reaction TiCpCl3* → TiCl3* + (Cp)* on Al-terminated Al3Ti(110) precovered with 5.0 C2H5 per nm², slab area 1.4 × 10⁻¹⁴ cm² per cell; rev-vdW-DF2 (remark: the program warned about an electronic state; the layer rearranges into a higher form than its reference, and a lower one may exist; a lower path, on which other bonds change too, may exist); Ti-C distance in the transition state (breaking bond) 3.37 Å; magnitude of the transition state's imaginary frequency (rigid slab) 81 cm-1; zero-point correction to the forward barrier -0.13 eV